Simulation summary

[r2SCAN+rVV10] Ba(OH)2·H2O in Pm, no. 6: strongest infrared line = 2710 cm⁻¹, strength of the strongest infrared line = 3240 km/mol per formula unit, strength per volume of all the infrared lines = 95.55 km/mol per Å³, share of the strongest infrared line in the strength of all = 41 %, highest vibration at Γ, without the longitudinal shift = 3693 cm⁻¹
[r2SCAN+rVV10] Mg3As2Cl12 in P3, no. 143: strongest infrared line = 251 cm⁻¹, strength of the strongest infrared line = 1643 km/mol per formula unit, strength per volume of all the infrared lines = 7.57 km/mol per Å³, share of the strongest infrared line in the strength of all = 51 %, highest vibration at Γ, without the longitudinal shift = 405 cm⁻¹
[r2SCAN+D4] OH2SeCl2 in P1, no. 1: strongest infrared line = 3572 cm⁻¹, strength of the strongest infrared line = 1421 km/mol per formula unit, strength per volume of all the infrared lines = 30.27 km/mol per Å³, highest vibration at Γ, without the longitudinal shift = 3652 cm⁻¹
[r2SCAN+rVV10] LuBiO3 in R3c, no. 161: strongest infrared line = 226 cm⁻¹, strength of the strongest infrared line = 2076 km/mol per formula unit, strength per volume of all the infrared lines = 66.52 km/mol per Å³, share of the strongest infrared line in the strength of all = 42 %, highest vibration at Γ, without the longitudinal shift = 636 cm⁻¹